Calculated properties

Formula, Symmetry, Case, Method, Remark, Result
gaseous Mo(OH)4, -, name: tetrahydroxomolybdenum, binary-encounter-Bethe (BEB) theory on G0W0 levels//ωB97X-D3(BJ), not checked against measurements, total electron-impact ionization cross section at 50 eV 12.3 Å²; total electron-impact ionization cross section at 70 eV 13.5 Å²; total electron-impact ionization cross section at 100 eV 13.7 Å²; total electron-impact ionization cross section at 200 eV 11.6 Å²; total electron-impact ionization cross section at 500 eV 7.15 Å²; total electron-impact ionization cross section at 1000 eV 4.43 Å²
one S atom on free-standing graphene with a six-atom hole (one ring) whose 6 rim atoms each carry one F, -, -, transition-state theory on r2SCAN+rVV10, "not checked against measurements; the atom probably desorbs more easily than it passes; rough, by a factor of ten or more; no tunnelling", "log₁₀ of the rate in s⁻¹ of crossing the membrane's permeation barrier from the landing site (T = 25 °C) -21.9; log10 of the prefactor for crossing the barrier through the sheet in s⁻¹, from where it lands, 25 °C 12.7; log₁₀ of the rate in s⁻¹ of crossing the membrane's permeation barrier from the landing site (T = 400 °C) -2.6; log10 of the prefactor for crossing the barrier through the sheet in s⁻¹, from where it lands, 400 °C 12.7"
ZB gallium arsenide, -, "(Se(As)–C(As)) defect complex, charge 0, Cs symmetry, local vibrational mode: the highest of 3, mainly a stretch of Ga-C", DFT-r2SCAN, -, fractional contribution of the defect's carbon atom to the kinetic energy of the mode 0.94; kinetic energy fraction of the mode localized on a Ga neighbor at 2.03 Å from the defect C 0.04; angle of the mode eigenvector to a ⟨111⟩ axis at the defect's carbon atom 25 deg
bare Ir(111), -, "ordered monolayer of the amine C18H39N (R-NH2 → RNH2*, R = octadecyl), 4.49 molecules per nm², 2 per cell", rev-vdW-DF2, not checked against measurements, Φ_bare 5.79 eV
B diffusion along the Σ11 (332)[1-10] symmetric tilt grain boundary in bcc W, -, -, DFT-PBEsol, the same calculation in r2SCAN missed its lab check, "diffusion activation energy along [11̄0], including any defect formation 2.53 eV; diffusion activation energy along [113̄], including any defect formation 1.05 eV; activation energy in the easiest direction minus the bulk value -0.56 eV; difference between grain-boundary and bulk activation energies plus segregation energy (lowest-barrier direction) -3.49 eV"
nickel monosilicide, Pnma, "pair of substitutional As on the Si site and off-centre substitutional N on the Ni site, MnP-type structure, 96-site supercell", RPBE on rescaled r2SCAN geometries, "not checked against measurements; may include binding to the vacancy beside N; the interaction reaches far, so further shells and periodic images may matter; only an order of magnitude, with no vibrational entropy", "log₁₀ K_pair at 100 °C (dilute-limit equilibrium ratio of pair concentration to the product of isolated-solute concentrations, all per host atom) 4.0; log₁₀ K_pair at 400 °C (dilute-limit equilibrium ratio of pair concentration to the product of isolated-solute concentrations, all per host atom) 2.6"
aluminum arsenide, F4̄3m, under [221] uniaxial tensile stress, DFT-r2SCAN, -, "σ_true (tension, ε = 15%) 13.9 GPa; σ_true (tension, ε = 17.5%) 14.8 GPa; σ_true (tension, ε = 20%) 15.2 GPa; σ_true (tension, ε = 22.5%) 14.7 GPa"
"fluorinated monoclinic HfO2(001), with 7.6 bridging F per nm²", -, "N atom (bonded to H and 2 Si) of intact adsorbed SiMe3(NHSiMe3), coverage 0.95 per nm²", r2SCAN ΔSCF on r2SCAN+rVV10 geometries, "its lab check passed, but had no case like this; one of several forms of this termination; the surface is metastable, as it has a lower form", "EB(N 1s) (adsorbate-free surface E_vac = 0, calibrated to one experimental line) 403.15 eV"
MgO(100) (clean surface), -, "surface Mg atom (bonded to 5 O, and to F of the adsorbate; 0.1 Å above the adsorbate-free surface's top heavy atom; one of 2 alike) beside intact adsorbed ClF3, 0.71 nm⁻² coverage", r2SCAN ΔSCF on r2SCAN+rVV10 geometries, "its lab check passed, but had no case like this; its calibration, in a metal, may not carry over; at best metastable, as a reacted form is lower", "EB(Mg 2p3/2) (adsorbate-free surface E_vac = 0, calibrated to one experimental line) 53.82 eV"
Zn/Hf co-doped rocksalt Al₀.₇₅Sc₀.₂₅N with 8.33% Zn and 8.33% Hf on the cation sites, -, "fully relaxed, single Al₂₈Sc₁₂Hf₄Zn₄N₄₈ SQS", DFT (LDA), the same calculation in r2SCAN+rVV10 missed its lab check, energy above the wurtzite phase 13.6 meV per formula unit
CH₃OH* → CH₃O* + H* on Mo(110) already carrying 12.5 × 10¹⁴ CO/cm², -, supercell area of 1.12 nm², optB88-vdW//rev-vdW-DF2, the same calculation in rev-vdW-DF2 missed its lab check on clean surfaces' barriers, "activation energy from the adsorbed reactant 0.64 eV; Ea,rev (from separately adsorbed products) 1.46 eV; ΔΔE_TS (covered − clean, each vs. gas phase) 0.81 eV"
gas-phase complex formed between PtF₆ and CH₃CH(CH₃)OH before protolysis releases HF and leaves Pt(CH₃CH(CH₃)O)F₅, -, multiplicity = 3, r2SCAN-D4//ωB97X-D3(BJ), not checked against measurements; strong spin-orbit coupling is left out, H − H(separated reactants) at 298 K -113.2 kJ mol⁻¹
uncovered (111) face of platinum, -, "surface Pt atom (bonded to H and 9 Pt; level with the adsorbate-free surface's top heavy atom; one of 3 alike) beside the adsorbed product of the step Et* → CH2=CH2* + H* (earlier: Et is adsorbed alone), 0.94 nm⁻² coverage", PBEsol ΔSCF on r2SCAN+rVV10 geometries, the program warned about the relaxation's electronic state; the product may have lower forms, "EB(Pt 4f7/2) (EF = 0, calibrated to one experimental line) 70.83 eV; Pt 4f7/2 binding energy shift relative to the substrate peak -0.23 eV"
Cu₂O(111) (clean surface), -, "surface Cu atom (bonded to O, and to C of the adsorbate; 0.7 Å below the adsorbate-free surface's top heavy atom) beside reacted SiMe3Cl (split into C3H9Si (on Cu and O) and Cl (on Cu)), 0.81 nm⁻² coverage", HSE06 ΔSCF on r2SCAN+rVV10 geometries, "its lab check passed, but had no case like this; another termination may be more stable; the surface is metastable, as it has a lower form; includes a rearrangement of the slab; its calibration, in a metal, may not carry over; other products may be lower; less sure for a transition metal in a compound", "EB(Cu 2p3/2) (adsorbate-free surface E_vac = 0, calibrated to one experimental line) 937.93 eV"
"bare Si(100), with buckled dimers (p(2×2))", -, "band of the Si-O stretch of O bonded to Mo and Si (one mode per cell) at the reacting site after the step MoO2Cl2 → MoO2Cl* + Cl*, 1.2 nm² cell", r2SCAN+rVV10, not checked against measurements; the product may have lower forms, IIR per cell (E ⊥ surface) 24 km/mol
inward diffusion of F at the Si/Ti-terminated TiSi(210) surface, -, "axes b < c < a, the most weakly bound atom of an adsorbed layer of 5.1 F atoms/nm² (5 per cell), with the others left on the surface, from its most stable site up to 2.15 Å deep to that 2.15 to 4.3 Å deep", RPBE on rescaled rev-vdW-DF2 geometries, not checked against measurements, overall ΔE‡ (no ZPE correction) 1.39 eV
a single Hf adatom at a close-packed step of Ta(110), -, -, RPBE, the same calculation in r2SCAN+rVV10 missed its lab check on barriers, "hop barrier on the terrace at the top of the step 0.351 eV; step-edge diffusion barrier (hopping along the step's foot) 0.367 eV; descent saddle-point energy for the hop mechanism, relative to the upper-edge adsorption site 1.507 eV; ESB for a descending hop (descent transition state relative to terrace transition state) 1.153 eV; push-out barrier for step descent, from the upper edge 0.530 eV; Ehrlich-Schwoebel (ES) barrier, exchange mechanism, as descent saddle minus terrace saddle 0.176 eV"
gaseous HfCl2(OH)2, -, name: dichlorodihydroxohafnium, G0W0@ωB97X-D3(BJ)//ωB97X-D3(BJ), not checked against measurements, "negative of the energy of occupied level 7 relative to vacuum, counted from the highest, degenerate levels grouped 13.1 eV; negative of the energy of occupied level 8 relative to vacuum, counted from the highest, degenerate levels grouped 13.3 eV; negative of the energy of occupied level 9 relative to vacuum, counted from the highest, degenerate levels grouped 17.6 eV; negative of the energy of occupied level 10 relative to vacuum, counted from the highest, degenerate levels grouped 18.0 eV; negative of the energy of occupied level 11 relative to vacuum, counted from the highest, degenerate levels grouped 24.3 eV; negative of the energy of occupied level 12 relative to vacuum, counted from the highest, degenerate levels grouped 31.0 eV"
unpassivated Cu(111) surface, -, "reaction C5H5* → C5H4* + H* (ligand's decomposition on a metal; following CpH → C5H5* + H), 0.88 nm² supercell", r2SCAN+rVV10, -, TS bond length of the C–H bond that is cleaved 1.77 Å; lower bound on the imaginary mode frequency at the first-order saddle point 1114 cm⁻¹
beta-Ga2O3, C2/m, "Fe on Ga's site next to S on O's site, in its lowest form at each charge", DD-r2SCAN, not checked against measurements, (0/2+) charge transition level above the VBM 2.23 eV; pressure coefficient of ε(+2/0) − EV 2 meV/GPa; rate of change with pressure of EC − ET for the (+2/0) level 43 meV/GPa
MgZn₃Se₄, P4̄3m, "As(Mg), ordered alloy", DD-RSH-CAM, -, (2+/3+) charge transition level above the VBM 0.38 eV; (2+/3+) charge transition level below the CBM 2.99 eV; (+/2+) charge transition level above the VBM 0.76 eV; (+/2+) charge transition level below the CBM 2.61 eV; (0/+) charge transition level above the VBM 2.25 eV; (0/+) charge transition level below the CBM 1.12 eV
uncovered (0001) face of ruthenium, -, "band of the skeletal bend at CH bonded to two C and Ru (mixed with the Ru-C stretch of CH bonded to two C and Ru; the lower in wavenumber of 2 such; 2 modes per cell) at the reacting site before the step C5H5* + H* → CpH (earlier: CpH dissociates at a bond to H), 1.0 nm² surface cell", rev-vdW-DF2, such values missed their lab check in r2SCAN+rVV10, intensity-weighted average harmonic wavenumber 590 cm⁻¹
HfO2 on Ge(001), -, Ge atom (bonded to 3 Ge at 2.50 to 2.54 Å; 0.0 Å from the defect's centre; 0.2 Å into the Ge from the interface) at a Ge dangling bond (backed by three Ge) (charge -1; 0.2 Å into the Ge from the interface) in a stack, HSE06 ΔSCF, atoms' shifts narrowly missed their lab check; one small model of the interface; includes a wider rearrangement of the stack, Ge 2p core-level shift relative to the mean binding energy inside defect-free Ge -1.18 eV
adsorbed Cr monomer at a type-B step (triangular microfacet) on Ag(111), -, -, RPBE, -, E(step foot) − E(terrace) -0.484 eV